Formula & System & Theory & Remark & Result \\
\hline
(0001) surface of β-Si$_3$N$_4$ with 6.0 OH and 6.0 NH groups per square nanometre & reaction O-H* + RuCpEt(CO)2 → O-RuEt(CO)2* + CpH (RuCpEt(CO)2 = dicarbonyl(cyclopentadienyl)(ethyl)ruthenium), 1.50 nm² supercell & r²SCAN+rVV10 & this method missed its lab check on barriers; the slab has a lower form & activation barrier (from the adsorbed state) 1.64 eV; transition-state energy (relative to the separated reactants) 0.90 eV \\
H-terminated Si(001)-(2×1) under −3.0% biaxial strain & reaction H* + H* → H2(g) (recombinative desorption) with one atom from each of two neighbouring top atoms that aren't dimerised (SiH-H and SiH-H), 2.22 nm² surface cell & ωB97M-V//r²SCAN+rVV10 & r2SCAN+rVV10 missed its lab check on barriers; a lower path may exist & activation barrier 2.93 eV; reverse barrier (from the adsorbed products) 2.73 eV \\
amorphous SiO2 with 4.1 OH per nm², carrying the product of O-H* + RuCpEt(CO)2 → O-Ru(C5H5)(CO)2* + C2H6 & reaction Ru(C5H5)(CO)2* + H2 → RuH(CO)2* + CpH, 1.45 nm² supercell & rev-vdW-DF2//r²SCAN+rVV10 & not checked against measurements; one patch of a glass that a learned potential made; the precursor's own reaction is doubtful; the slab has a lower form & activation barrier (from the adsorbed state) 1.82 eV; transition-state energy (relative to the separated reactants) 1.73 eV; reaction energy (from the separated reactants to the separated products) 1.38 eV \\
(111) surface of germanium with every outermost atom terminated by a single fluorine atom & etch step (*Ge)2GeF2 + HF(g) → (*Ge)GeF3 + *GeH (HF breaking the Ge-Ge back bond; once the site has reacted with 1 F2), 1.25 nm² surface cell & HSE06-D3(BJ)//r²SCAN+rVV10 & r2SCAN+rVV10 missed its lab check on barriers; an adsorbed atom starts beneath the surface; other bonds change too & activation barrier (from the adsorbed state) 1.44 eV; transition-state energy (relative to the separated reactants) 1.17 eV; reverse barrier 0.94 eV; overall barrier (largest rise from any state to a later one) 1.44 eV \\
Mo(110) with 3.6 F per nm² on its terrace & etch step *MoF + *F → MoF2(g) (the Mo is an adatom, and takes F from the terrace), 1.12 nm² cell & rev-vdW-DF2//r²SCAN+rVV10 & not checked against measurements; a higher saddle may lie on the way & activation barrier 0.72 eV; reverse barrier (from the adsorbed products) 0.54 eV \\
a-Al$_2$O$_3$ slab with 7.2 surface OH per nm² & reaction PH3 → PH2* + H* (with the H going to the surface's O), 1.11 nm² supercell & ωB97M-V//r²SCAN+rVV10 & r2SCAN+rVV10 missed its lab check on barriers; includes a surface proton's move; one patch of a glass that a learned potential made; other bonds change too; the slab has a lower form & activation barrier (from the adsorbed state) 1.48 eV \\
otherwise H-covered 4H-SiC(000-1) & reaction BH2* → BH* + H* (decomposition of an adsorbed fragment; the group's H moves to a surface C atom that is two bonds from its site) at two neighbouring top atoms (C-BH2 and bare C), 0.98 nm² cell & ωB97M-V//r²SCAN+rVV10 & r2SCAN+rVV10 missed its lab check on barriers & activation barrier 1.28 eV; reverse barrier 1.30 eV \\
clean Ru(0001) & reaction Ru(cymene)(chd) → Ru(cymene)* + chd* (Ru(cymene)(chd) = (1,3-cyclohexadiene)(p-cymene)ruthenium), 1.01 nm² supercell & r²SCAN+rVV10 & this method missed its lab check on barriers; a higher saddle may lie on the way; crowded by its periodic images; the adsorbed molecule has a nearly broken bond & activation barrier (from the adsorbed state) 0.56 eV \\
a-TiO$_2$ slab with 4.1 surface OH per nm² & reaction butanal → butanal* (bound by its C and its O), 1.46 nm² supercell & ωB97M-V//r²SCAN+rVV10 & r2SCAN+rVV10 missed its lab check on barriers; one patch of a glass that a learned potential made & activation barrier (from the adsorbed state) 0.57 eV; transition-state energy (relative to the separated reactants) -0.67 eV \\
hydroxylated monoclinic HfO2(-111), with 2.3 terminal OH and 2.3 bridging OH per nm² & reaction O-H* + O-ZnEt* → (O)2Zn* + C2H6 (later ligand exchange; following O-H* + ZnEt2 → O-ZnEt* + C2H6; the grafted Zn is bonded to one O and one OH of the surface), 1.31 nm² cell & rev-vdW-DF2//r²SCAN+rVV10 & r2SCAN+rVV10 missed its lab check on barriers & activation barrier 1.73 eV; reverse barrier (from the adsorbed products) 0.90 eV \\
hydroxylated monoclinic ZrO2(-111), with 4.5 bridging OH per nm² & reaction O-H* + WF6 → O-WF5* + HF (first ligand exchange), 1.33 nm² supercell & HSE06-D3(BJ)//r²SCAN+rVV10 & r2SCAN+rVV10 missed its lab check on barriers; other bonds change too & activation barrier (from the start of the path) 0.86 eV; transition-state energy (relative to the separated reactants) -2.01 eV; reverse barrier (from the adsorbed products) 1.27 eV \\
clean Si(001)-2×1, with its top layer of P & reaction 2 P (top layer) → P2(g) + a dimer vacancy (desorption of a group V dimer) at the two atoms of one dimer (bare P and bare P), 2.36 nm² cell & rev-vdW-DF2//r²SCAN+rVV10 & not checked against measurements; for the first to leave a perfect terrace; no saddle was found & activation barrier 5.73 eV \\
bare C54-phase TiSi$_2$(001) & reaction Ru(acac)2(CO)2 → Ru(acac)(CO)2* + acac* (with further changes of bonds; Ru(acac)2(CO)2 = bis(acetylacetonato)dicarbonylruthenium), 1.57 nm² supercell & RPBE//r²SCAN+rVV10 & r2SCAN+rVV10 missed its lab check on barriers; a higher saddle may lie on the way; a lower, reacted state exists; crowded by its periodic images; includes a rearrangement of the surface; its electronic state is in doubt; other bonds change too; the adsorbed molecule has a nearly broken bond; the slab has a lower form & activation barrier (from the adsorbed state) 0.58 eV \\
amorphous SiO2 with one OH group to six Si (modelled as Si36O75H6) & reaction Si-OH + HF → Si-F + H2O of one molecule with one Si-OH bond, at one 1.62 Å bond picked for a low transition state, with the attacked Si bonded to 4 O, and the leaving O to 1 H and 1 Si at an angle of 122° to the bond & PBE0-D3(BJ) on r²SCAN+rVV10 geometries & barely checked against measurements; the glass is a bond-switching model; probably about 0.2 eV too low, to judge by coupled cluster on molecules; the highest of 2 saddles & activation barrier (from the molecule's lowest state beside the bond) 0.97 eV \\
otherwise H-covered Si(001)-2×1, with its top two layers of Ge & reaction B2H6(g) → BH3* + BH3(g) (dissociative adsorption) at the two atoms of one dimer (bare Ge and bare Ge), 2.36 nm² surface cell & HSE06-D3(BJ)//r²SCAN+rVV10 with a ωB97M-V cluster correction & r2SCAN+rVV10 missed its lab check on barriers; a lower path may exist; the products lie above the transition state; the saddle covers only part of the step & activation barrier (from the adsorbed state) 0.73 eV; transition-state energy (relative to the separated reactants) 0.33 eV; overall barrier (largest rise from any state to a later one, desorption included) 0.99 eV \\
amorphous Al2SiO5 & reaction Al-O + H2O → Al-OH + H-O of one molecule with one Al-O bond, at one 1.81 Å bond picked as typical, with the attacked Al bonded to 4 O, and the leaving O to 3 Al at angles of 110° and 115° to the bond & PBE0-D3(BJ) on r²SCAN+rVV10 geometries & barely checked against measurements; a learned potential made the glass; other bonds change too; probably about 0.2 eV too low, to judge by coupled cluster on molecules; the search is unsure in glasses with a metal; includes the molecule's move from another atom, where it may react more easily; the attacked bond doesn't fully break & activation barrier (from the molecule's lowest state beside the bond) 2.22 eV \\
AlN(10$\bar{1}$0) surface with every top-layer Al capped by one NH$_2$ and every top-layer N capped by one H & reaction N-H* + AlBr3 → N-AlBr2* + HBr (first ligand exchange), 0.93 nm² surface cell & ωB97M-V//r²SCAN+rVV10 & r2SCAN+rVV10 missed its lab check on barriers & activation barrier (from the adsorbed state) 0.59 eV; transition-state energy (relative to the separated reactants) -1.85 eV; reverse barrier (from the adsorbed products) 0.64 eV; overall barrier (largest rise from any state to a later one, desorption included) 1.36 eV \\
otherwise clean Si(001)-2×1, with one As atom in the nearest like top site that isn't bonded to the site & reaction Cl* + H* → HCl(g) (recombinative desorption) at the two atoms of one dimer (Si-Cl and Si-H), 2.36 nm² cell & RPBE//r²SCAN+rVV10 & r2SCAN+rVV10 missed its lab check on barriers; the saddle may be that of another motion & activation barrier 2.51 eV; reverse barrier (from the adsorbed products) -0.01 eV; overall barrier (largest rise from any state to a later one, desorption included) 2.52 eV \\
clean W(110) & reaction C5H7O2* + NH3 → Hacac + NH2* at a full inhibitor layer of acetylacetone (enol) (bound by Hacac → C5H7O2* + ½ H2; 2.7 per nm²), 1.48 nm² supercell & r²SCAN+rVV10 & this method missed its lab check on layers' densities and losses & activation barrier (from the adsorbed state) 0.93 eV; transition-state energy (relative to the separated reactants) 0.49 eV; reaction energy (from the separated reactants to the adsorbed products) 0.15 eV; reaction energy (from the separated reactants to the separated products) 1.98 eV; desorption energy of the gaseous product 1.83 eV \\
fluorinated rutile GeO2(110), with 5.6 terminal F and 5.6 bridging F per nm² & etch step *GeF2 + HF(g) → *GeF2-F + H (on 1 O) (HF splitting its H-F bond), at a site with one Ge that starts bonded to O at 1.84, O at 1.84, O at 1.86, O at 1.86, F at 1.92 and F at 1.92 Å, 1.07 nm² cell & r²SCAN+rVV10 & not checked against measurements; other bonds change too; sensitive to the slab's thickness & activation barrier (from the adsorbed state) 2.02 eV; transition-state energy (relative to the separated reactants) 1.66 eV \\
bare Cu(111) & reaction MoCl5 → MoCl4* + Cl* (dissociative adsorption), 0.88 nm² cell & r²SCAN+rVV10 & this method missed its lab check on barriers & activation barrier (from the adsorbed state) 0.26 eV; transition-state energy (relative to the separated reactants) -3.57 eV; reverse barrier 0.57 eV \\
TiN(111), with a full layer of O in the places of the next N, and H on one O in three, carrying the product of O-H* + MoO2Cl2 → O-MoO2Cl* + HCl & reaction MoO2Cl* + H2 → (MoO2Cl·H2)* (with its H-H bond parted), 0.93 nm² supercell & RPBE//r²SCAN+rVV10 & not checked against measurements; includes a surface proton's move; other bonds change too & activation barrier (from the adsorbed state) 1.95 eV \\
otherwise H-covered GaN(0001), with one Si atom in the nearest like top site that isn't bonded to the site & reaction NH3(g) + CH3* → NH2* + CH4(g) (exchange with a surface group; the molecule's H atom bonds to the surface group's C atom, and the rest of the molecule stays on the surface) at a surface Ga atom, H on three top atoms in four, a neighbouring Ga bears H, 1.05 nm² cell & r²SCAN+rVV10 & not checked against measurements & activation barrier (from the adsorbed state) 1.46 eV; transition-state energy (relative to the separated reactants) -0.49 eV; reverse barrier (from the adsorbed products) 0.20 eV \\
a-Ta$_2$O$_5$ slab with 4.7 surface OH per nm² & reaction Hacac → acac* + H* (by O-H scission; Hacac = acetylacetone (enol)), 1.27 nm² supercell & optB88-vdW//r²SCAN+rVV10 & r2SCAN+rVV10 missed its lab check on barriers; one patch of a glass that a learned potential made; the slab has a lower form & activation barrier (from the adsorbed state) 0.22 eV; transition-state energy (relative to the separated reactants) -1.23 eV \\
bare Au(111) & etch step CHF3(g) → CHF2 (on 1 Au) + F (on 2 Au) (CHF3 breaking its C-F bond), 1.16 nm² cell & r²SCAN+rVV10 & not checked against measurements; a structure isn't fully relaxed & activation barrier (from the adsorbed state) 2.54 eV; transition-state energy (relative to the separated reactants) 2.31 eV; reverse barrier 1.09 eV; overall barrier (largest rise from any state to a later one) 2.54 eV \\
adsorbate-free Ge(001)-(2×1) & reaction GeH4(g) → GeH3* + H* (dissociative adsorption; GeH3 goes to the Ge atom and H to the Ga atom) at the two atoms of one dimer (bare Ge and bare Ga), 2.56 nm² surface cell & HSE06-D3(BJ)//r²SCAN+rVV10 & r2SCAN+rVV10 missed its lab check on barriers; a lower path may exist & activation barrier (from the adsorbed state) 0.88 eV; transition-state energy (relative to the separated reactants) 0.41 eV; reverse barrier 1.61 eV; overall barrier (largest rise from any state to a later one) 0.88 eV \\
HfF4(100) & ligand transfer F* + Hhfac → hfac* + HF, which hands hfac to a top Hf atom (originally bonded to 6 F), 1.52 nm² cell & r²SCAN+rVV10 & this method missed its lab check on barriers & activation barrier (from the adsorbed state) 0.60 eV; transition-state energy (relative to the separated reactants) -0.98 eV; reverse barrier (from the adsorbed products) 0.37 eV; overall barrier (largest rise from any state to a later one, desorption included) 0.83 eV \\